DFT results

1. interstitial Sb in amorphous La2O3, total cell charge +2, mean over cells of the lowest-energy site: DFT-r2SCAN (remark: this method missed its lab check; a learned potential made the glass) first-neighbour distance of the Sb atom 1.98 Å